Calculated properties

compound & symmetry & case & functional & result \\
\hline
Ag$_{6}$Ca$_{5}$Sr & P2/m & neutral Ca vacancy (V$_\text{Ca}$) (site 1 of 3), 24-atom simulation cell, with respect to the elemental phases & r²SCAN & formation enthalpy 0.61 eV \\
Ga$_{3}$Ti$_{12}$Zn & P4/mmm & - & HSE & density of states within about 0.4 eV of the Fermi energy 0.777 states/eV per atom \\
Cr$_{2}$FeMoTa$_{2}$ & C2/m & - & r²SCAN & density of states within about 0.4 eV of the Fermi energy 0.719 states/eV per atom; spin polarization ratio near the Fermi energy 21.09 %; maximum spin magnetic moment on a single atom 2.473 μ_B \\
Ni$_{8}$Si$_{2}$Zn(001) slab & Immm & 15.8 Å thick & r²SCAN & mean NN distance 2.332 Å; film thickness t from the outermost nuclear positions 14.40 Å; separation of the closest pair of atoms 2.255 Å \\